First-principles data

Formula	Case	Method	Remark	Core-level Hf 4f7/2 binding-energy shift (relative to the substrate's own line) [eV]
F-terminated m-HfO2(-111) (18.3 F nm⁻²)	surface Hf atom (bonded to 3 O and 4 F, and to O of the adsorbate; 2.1 Å below the adsorbate-free surface's top heavy atom) beside intact adsorbed H2O, coverage 0.76 per nm²	PBEsol ΔSCF on r2SCAN+rVV10 geometries	its lab check passed, but had no case like this; the surface is metastable, as it has a lower form; a bond of the surface opens; less sure for a transition metal in a compound	1.04